Computed values

am-InGaZnO4, O atom (bonded to 3 In and 1 Zn; 2.67 Å from the defect) at interstitial H (charge +1; as a hydroxyl; nearest metals Zn at 2.2 Å, In at 2.5 Å, In at 2.6 Å, Ga at 2.6 Å and In at 2.7 Å)
functional: DFT (r2SCAN)
remark: such values missed their lab check; a learned potential made the glass
quadrupole coupling C_Q of ¹⁷O: 2.40 MHz
field-gradient asymmetry η: 0.80

gaseous CoCl2(C2H4)
functional: PBE0-D3(BJ)
energy of the broken-symmetry doublet relative to the quartet: 69.3 kJ/mol

a-Al2O3 slab with 7.2 surface OH per nm², MoCl5 adsorbed on a full inhibitor layer of CF3C2H4SH (bound by CF3C2H4SH + OH* → C3H4SF3* + H2O; 2.7 per nm²), 1.11 nm² cell
functional: transition-state theory on optB88-vdW//r2SCAN+rVV10
remark: not checked against measurements; one patch of a glass that a learned potential made; the slab has a lower form; with estimated vibrations
Arrhenius activation energy of molecular desorption (400 °C): 1.90 eV
log10 of the rate constant of molecular desorption in s⁻¹ (250 °C): 1.1
log10 of the rate constant of molecular desorption in s⁻¹ (400 °C): 5.2
log10 of the rate constant of molecular desorption in s⁻¹ (550 °C): 7.8

step Al(N(CH3)2)* → Al* + N(CH3)2* on the (110) face of IrAl, Al/Ir-terminated
functional: rev-vdW-DF2
Al-N distance in the transition state (breaking bond): 2.62 Å
magnitude of the transition state's imaginary frequency (rigid slab): 218 cm-1
net Bader charge on the adsorbate in the transition state: 0.57 e
zero-point correction to the forward barrier: -0.03 eV

dissociation of adsorbed CC(O)CC(CF3)O into CC(O)CC(CF2)O* and F* on Al-terminated θ-CuAl2(001)
functional: harmonic transition-state theory on r2SCAN+rVV10//rev-vdW-DF2
remark: the same calculation in rev-vdW-DF2 missed its lab check on barriers; the surface itself rearranges
log10 of the forward rate constant in s⁻¹ (200 °C): 10.3
log10 of the forward rate constant in s⁻¹ (300 °C): 10.7
log10 of the forward rate constant in s⁻¹ (400 °C): 10.9
log10 of the backward rate constant in s⁻¹ (300 °C, per site at unit coverages): -3.3

In-Ga-Zn oxide (amorphous, 2:3:1 metal atomic ratio), In atom (neighbours O at 2.13, 2.16, 2.16 and 2.25 Å; nearest metal In at 3.29 Å; 2.28 Å from the defect) with the most spin in its sphere at an O vacancy (charge +1; the missing O was bonded to 2 In and 1 Ga; nearest metals In at 2.3 Å, In at 2.4 Å, Ga at 2.9 Å, In at 3.0 Å and Zn at 3.4 Å)
functional: HSE06 on r2SCAN geometries
remark: a learned potential made the glass; it may ionize in a larger cell; this form is never the stable one in HSE06
net s spin on the atom (in its PAW sphere): 0.219 electrons
net p spin on the atom (in its PAW sphere): 0.055 electrons
net d spin on the atom (in its PAW sphere): 0.001 electrons

bare Ge(100), with buckled dimers (p(2×2)), O atom (in O2; bonded to O, and to Ge of the surface; one of 2 alike) of reacted O3 (split into O (on Ge) and O2 (on Ge)), coverage 0.78 per nm²
functional: HSE06 ΔSCF on r2SCAN+rVV10 geometries
remark: not checked against measurements; other products may be lower; less sure, as electrons probably drifted into a level that the hole pulls down
core-level O 1s binding-energy shift (relative to O bonded to O in gaseous O3): -5.64 eV

the reaction CH3NC(CH3)O* + O* → CH3C(O)NCH2* + OH* on Ru(10-15)
functional: rev-vdW-DF2
remark: this method missed its lab check
activation barrier from the separately adsorbed reactants: 1.72 eV